Pd5Cu6Au (space group Immm), 197Au Mössbauer spectrum by r2SCAN -> ΔEQ(Au) -0.02 mm/s
IrAc2Br (space group R-3m, no. 166), Mössbauer hyperfine parameters of 193Ir by r2SCAN+rVV10 -> ΔEQ(Ir) -1.83 mm/s, main component Vzz of the EFG tensor at Ir -11.9 ×10²¹ V/m², EFG asymmetry (Ir) 0.00
Ti6IrPd5 (space group Immm), 193Ir Mössbauer spectrum by r2SCAN -> ΔEQ(Ir) -1.42 mm/s, main component Vzz of the EFG tensor at Ir -9.17 ×10²¹ V/m², EFG asymmetry (Ir) 0.14
AlAuHf4N2 (space group P-6m2, no. 187), Mössbauer hyperfine parameters of 197Au by r2SCAN -> ΔEQ(Au) -5.67 mm/s, main component Vzz of the EFG tensor at Au -53.4 ×10²¹ V/m², EFG asymmetry (Au) 0.00
In2AuIrMg2Li2 (space group P-4m2, no. 115), Mössbauer hyperfine parameters of 193Ir by r2SCAN -> ΔEQ(Ir) -0.08 mm/s, main component Vzz of the EFG tensor at Ir -0.53 ×10²¹ V/m², EFG asymmetry (Ir) 0.00
NiIr3B3 (space group R-3), 193Ir Mössbauer spectrum by r2SCAN -> ΔEQ(Ir) 2.47 mm/s, main component Vzz of the EFG tensor at Ir 14.3 ×10²¹ V/m², EFG asymmetry (Ir) 0.86
AgIrF5 (space group C2/c), 193Ir Mössbauer spectrum by r2SCAN -> ΔEQ(Ir) -2.54 mm/s, main component Vzz of the EFG tensor at Ir -16.0 ×10²¹ V/m², EFG asymmetry (Ir) 0.45
Al4CuIrCa2 (space group Amm2, no. 38), Mössbauer hyperfine parameters of 193Ir by r2SCAN -> ΔEQ(Ir) 2.60 mm/s, main component Vzz of the EFG tensor at Ir 16.7 ×10²¹ V/m², EFG asymmetry (Ir) 0.22